(110)-oriented La2RuPd surface in Fm-3m, no. 225, slab thickness = 5.0 Å by PBEsol -> average DOS within approximately ±0.2 eV of the Fermi level 0.744 states/eV per atom
TiPd4Ni3Ge4 in P-42m, (001) surface, 19.2 Å film by HISS -> average DOS within approximately ±0.2 eV of the Fermi level 0.319 states/eV per atom, spin polarisation near the Fermi level -11.94 %, largest atomic spin magnetic moment 1.192 μB
Ti2RuB2 in P4/mbm by r²SCAN -> average DOS within approximately ±0.2 eV of the Fermi level 0.191 states/eV per atom
(101)-oriented BaSc2As2 surface in I4/mmm, no. 139, slab thickness = 8.3 Å by r²SCAN -> average DOS within approximately ±0.2 eV of the Fermi level 0.975 states/eV per atom
LaYAg2 in Fm-3m, no. 225 by LDA -> average DOS within approximately ±0.2 eV of the Fermi level 0.927 states/eV per atom, mean Fermi speed 3.221 10⁵ m/s
Nb5W3 in P4/mmm, (110) surface, 11.4 Å film by rev-vdW-DF2 -> average DOS within approximately ±0.2 eV of the Fermi level 0.989 states/eV per atom
FeCo4Pt in P6/mmm, no. 191 by HSE06 -> average DOS within approximately ±0.2 eV of the Fermi level 0.383 states/eV per atom, spin polarisation near the Fermi level -44.43 %, largest atomic spin magnetic moment 3.301 μB
(010)-oriented IrNiGe2 surface in Pmc2_1, no. 26, slab thickness = 11.9 Å by optB86b-vdW -> average DOS within approximately ±0.2 eV of the Fermi level 0.351 states/eV per atom
(010)-oriented Lu2Pt surface in Pnma, no. 62, slab thickness = 9.2 Å by N12 -> average DOS within approximately ±0.2 eV of the Fermi level 0.939 states/eV per atom
(001)-oriented RuIr surface in Pmma, no. 51, slab thickness = 9.4 Å by HSE06 -> average DOS within approximately ±0.2 eV of the Fermi level 1.129 states/eV per atom
LaRhNiAl2 in P4/nmm, no. 129 by r²SCAN+rVV10 -> average DOS within approximately ±0.2 eV of the Fermi level 0.579 states/eV per atom
BaLa2Se3 in P-3m1 by HSE12 -> average DOS within approximately ±0.2 eV of the Fermi level 0.321 states/eV per atom
La6GaSb2, thin film exposing the (10-10) face, ~15 Å thick, indexed on the ordered crystal's axes, outermost La replaced by Lu by HSE06 -> average DOS within approximately ±0.2 eV of the Fermi level 0.991 states/eV per atom
(001)-oriented Hf2Ni3Cu4 surface in C2/m, no. 12, slab thickness = 12.0 Å by HSE06 -> average DOS within approximately ±0.2 eV of the Fermi level 0.330 states/eV per atom
(001)-oriented Mg2InBi surface in Pmmn, no. 59, slab thickness = 10.5 Å by HSE06 (remark: doubtful) -> average DOS within approximately ±0.2 eV of the Fermi level 0.357 states/eV per atom
Hf2TaSe6 in R-3, no. 148, two-dimensional (2D) nanosheet, layer count 1 by v2-sregTM (remark: doubtful) -> average DOS within approximately ±0.2 eV of the Fermi level 0.444 states/eV per atom
Sc2ZrGa2, thin film exposing the (101) face, ~12 Å thick, indexed on the ordered crystal's axes, outermost Ga replaced by Sn by PBEsol -> average DOS within approximately ±0.2 eV of the Fermi level 1.091 states/eV per atom
La4InGa2 in R-3m, (10-11) surface, 13.4 Å film by LDA (VWN) -> average DOS within approximately ±0.2 eV of the Fermi level 0.946 states/eV per atom
(010)-oriented HfCoSi surface in Pnma, no. 62, slab thickness = 9.5 Å by r²SCAN -> average DOS within approximately ±0.2 eV of the Fermi level 0.735 states/eV per atom
(100)-oriented Zn4Ga5Al2 surface in C2/m, no. 12, slab thickness = 10.4 Å by PBEsol -> average DOS within approximately ±0.2 eV of the Fermi level 0.347 states/eV per atom
CaVO3, thin film exposing the (100) face, t ≈ 8 Å, outermost O atoms replaced with S by PBEsol (remark: doubtful) -> average DOS within approximately ±0.2 eV of the Fermi level 0.351 states/eV per atom, spin polarisation near the Fermi level -31.84 %
(010)-oriented AgCu6 surface in Immm, no. 71, slab thickness = 8.7 Å by r²SCAN -> average DOS within approximately ±0.2 eV of the Fermi level 0.276 states/eV per atom
Mg3Zn2In in P4/mmm, no. 123 by HSE06 -> average DOS within approximately ±0.2 eV of the Fermi level 0.302 states/eV per atom
RuIr4 in I4/m, (100) surface, 9.0 Å film by MGGAC -> average DOS within approximately ±0.2 eV of the Fermi level 1.216 states/eV per atom